DFT results

[GGA-PBEsol] WIr2Al (110) (P4/mmm, no. 123), 10.0 Å thick film: work function φ = 4.87 eV
[r²SCAN] USn3 (111) (Pm-3m, no. 221), 10.5 Å thick film (remark: not the ground state): density of electronic states g(E) within roughly 0.2 eV on either side of the Fermi level = 0.756 states/eV per atom
[GGA-PBEsol] Zn2SnS4 (P-42m, no. 111): average electron effective mass = 0.20 m_e
[r2SCAN+SOC] TaZn8 (100) (I4/mmm, no. 139), 8.2 Å thick film (remark: doubtful: it includes the strain energy of another functional's geometry): surface formation energy = 0.97 J/m2
[HSE03] LiFeCl4 (100) (I-4, no. 82), 11.1 Å thick film: calculated VBM–CBM gap = 2.97 eV
[r²SCAN] NbAu2Ag (110) (P4/mmm, no. 123), 4.1 Å thick film: calculated VBM–CBM gap = 0.00 eV
[WC] SrZnRhSn2 (P4/nmm, no. 129): calculated VBM–CBM gap = 0.00 eV
[HSE] Cd3Hg2SeTe4 (Imm2, no. 44): E_f = -0.48 eV/atom
[r²SCAN] Cs2OsCl5Br (100) (I4mm, no. 107), 14.6 Å thick film: maximum atom-resolved spin moment = 1.347 μB
[SOGGA] Au4Cu (I4/mmm), (101) surface, 11.3 Å film (remark: doubtful: it includes the strain energy of another functional's geometry): surface formation energy = 1.46 J/m2; vs measured: Cu0.2Au0.8 (alloy): mean surface energy 1.14 J/m² (1123 K)
[HSE03] NbV2Ga2 (001) (C2/m, no. 12), 4.8 Å thick film (remark: doubtful: it includes the strain energy of another functional's geometry): surface formation energy = 1.59 J/m2
[GGA-PBEsol] CuI3 (P-1, no. 2), neutral I monovacancy (site 2 of 3), supercell size: 32 atoms, chemical potential limit: Cu-rich: formation enthalpy = 0.33 eV